Simulation summary

According to DFT (PBEsol), Li2Se2V (space group Fmm2) ((001) biaxial strain, ε_∥ = +2%, ε_⊥ = 0) has a magnetization M of 0.6 μB per atom.
According to PW91, Ag2SnBr6 (space group Fm-3m) has a CBM effective mass of 0.46 m_e.